First-principles data

- CGeSi6 [Cm]: DFT-r2SCAN DOS near EF (about ±0.4 eV) 0.046 states/eV per atom, ΔH_mix relative to GeSi3 (C2/m) and CSi3 (C2/m) -9.383 meV per atom
- N2NbTa [Pmm2]: DFT-r2SCAN DOS near EF (about ±0.4 eV) 0.073 states/eV per atom
- Al8Nb3 [C2/m]: DFT-PBE DOS near EF (about ±0.4 eV) 0.426 states/eV per atom
- Nb4P4S3Se [C2]: DFT-PBEsol (remark: doubtful: the average over energy may be far from the value at the Fermi level itself, and can even change the other way) DOS near EF (about ±0.4 eV) 0.509 states/eV per atom
- LaPt2Si2 [Cmme], Ga substituting for Si (5-fold site), 1 in 12: DFT-PBEsol DOS near EF (about ±0.4 eV) 0.502 states/eV per atom
- TiS2 (titanium disulfide), 2D slab: GFN1-xTB (tight binding) DOS near EF (about ±0.4 eV) 0.557 states/eV per atom
- As4I4IrRh3, 2D slab: DFT-PBEsol (remark: doubtful) DOS near EF (about ±0.4 eV) 0.585 states/eV per atom
- Ba2Sr2BiSb [Imm2]: LAK DOS near EF (about ±0.4 eV) 0.400 states/eV per atom
- Si2CGe [P3m1]: RPBE (remark: doubtful) DOS near EF (about ±0.4 eV) 0.152 states/eV per atom
- NRuTa [P4/nmm], neutral Ta vacancy (V_Ta), 24-site supercell: LAK DOS near EF (about ±0.4 eV) 0.548 states/eV per atom
- AuCoCuIn [F-43m], substitutional Al on the Au site (Al_Au), 25% Al doping: DFT-PBE DOS near EF (about ±0.4 eV) 0.676 states/eV per atom, net spin magnetic moment per cell 1.886 μB
- Co4Fe7Ni3 [P4/mmm], substitutional Cu on the Fe site (Cu_Fe) (site 3 of 4), 14.3% Cu doping: DFT-PBE DOS near EF (about ±0.4 eV) 0.909 states/eV per atom, spin polarization near the Fermi level -63.43 %, net spin magnetic moment per cell 24.97 μB, maximum local spin moment 2.762 μB
- LaMg3 [Fm-3m]: DFT-PBEsol DOS near EF (about ±0.4 eV) 0.495 states/eV per atom, Hill-averaged shear modulus GH 27.61 GPa, VRH-averaged elastic modulus E 67.26 GPa, elastic stiffness coefficient c11 62.49 GPa, elastic stiffness coefficient c12 28.42 GPa, elastic stiffness coefficient c44 38.15 GPa
- MoNbSe4 [P-6m2], substitutional S on the Se site (S_Se) (next to 3 Nb), 1 of 16 replaced: GFN1-xTB (tight binding) (remark: doubtful: it relaxed to a cell whose proportions differ from the given one's by over 8%) DOS near EF (about ±0.4 eV) 0.562 states/eV per atom
- AlBNSb [R3m], substitutional Zn on the Al site (Zn_Al), 1 of 7 replaced: DFT-PBEsol DOS near EF (about ±0.4 eV) 0.130 states/eV per atom
- Ba2NbO6Ti [P4/mmm], substitutional La on the Ba site (La_Ba), 25% La doping: DFT-PBE DOS near EF (about ±0.4 eV) 0.277 states/eV per atom
- W2B (ditungsten boride) [I4/mcm], neutral B vacancy (V_B), 24-site supercell: DFT-PBEsol DOS near EF (about ±0.4 eV) 0.538 states/eV per atom
- Mo3Nb2S12V, 2D slab: DFT-PBE (remark: doubtful) DOS near EF (about ±0.4 eV) 0.466 states/eV per atom
- N2TaV [Amm2]: DFT-PBE DOS near EF (about ±0.4 eV) 0.157 states/eV per atom
- AlRe2V [F-43m]: DFT-PBEsol DOS near EF (about ±0.4 eV) 0.894 states/eV per atom, maximum phonon frequency at Γ (simulation cell) 349.4 cm⁻¹, ΔH_mix relative to AlRe3 (Fm-3m) and AlV3 (Fm-3m) -95.60 meV per atom
- Mg3MnO6Zn2 [P3m1], neutral O vacancy (V_O) (site 4 of 6), 36-site supercell: DFT-PBEsol (remark: not the ground state) DOS near EF (about ±0.4 eV) 0.043 states/eV per atom, spin polarization near the Fermi level 8.08 %, net spin magnetic moment per cell 15 μB, maximum local spin moment 3.816 μB
- AuAg4In3 [P-6m2], Cd substituting for In (next to 12 In), 1 in 12: DFT-PBE (remark: doubtful) DOS near EF (about ±0.4 eV) 0.302 states/eV per atom
- Ir2NbO8W [Cmmm], neutral W-on-Ir antisite (W_Ir), 24-site supercell: DFT-PBEsol (remark: doubtful) DOS near EF (about ±0.4 eV) 0.372 states/eV per atom
- delta′-Ti2N [I41/amd], O substituting for N, 1 in 10: DFT-PBE (remark: doubtful: the differences between the cells may be largely numerical noise or rounding) DOS near EF (about ±0.4 eV) 0.510 states/eV per atom